Calculated properties

At the r2SCAN level, hexagonal Li₂Na₃Ge₃ (P6₃/mcm, #193) shows a ΔH_f of -0.1 eV/atom.

According to r2SCANh, orthorhombic silver thioarsenate (Pmn2₁, #31) has a net spin moment of 0.0 Bohr magnetons per atom.

According to r2SCAN, Tl2SrO2 (P-3m1) has a net spin moment of 0.0 Bohr magnetons per atom.

At the r2SCAN with the coupling to phonons level, Sc6O5N (C2/m) (spin-orbit: if heavy) shows a Sommerfeld constant from r2SCAN with any spin-orbit coupling correction included of 14.04 mJ/(mol K²).

At the r2SCAN level, YTa2NbO6 (Cm) shows a density ρ of 8.26 g/cm^3, an energy relative to competing phases of 265 meV atom⁻¹ and a cohesive energy of 7.11 eV/atom.

At the r2SCAN+rVV10 level, tetragonal BiLiGeS₄ (P4/nnc, #126) shows a shear modulus G of 17 GPa and a Young's modulus of 40 GPa.

At the r2SCAN+rVV10 level, the monoclinic InCsSb₄ (101) surface (C2, #5) (remark: perhaps lowered by a distortion) shows a surface energy σ of 0.4 J/m².

At the r2SCAN, without spin-orbit coupling level, tetragonal PbCaS₂ (I4₁/amd, #141) shows an average electron effective mass of 0.28 m0.

According to r2SCAN, monoclinic Al₂Zr₅SiN (Cc, #9) has a bulk modulus B of 134 GPa.

According to r2SCAN, the tetragonal GaCo₄FeMnSi (111) surface (P4/mmm, #123) has a surface energy σ of 2.5 J/m².

At the r2SCAN level, the rhombohedral Ta₃CsO₈ (112̄0) surface (R3̄c, #167) shows a surface energy σ of 0.6 J/m².

At the r2SCAN+U with the gap of HSE06, with independent particles level, cubic TiOTe (P2₁3, #198) shows an imaginary part of the film's refractive index at 365 nm of 2.81 and a film n at 365 nm of 3.84.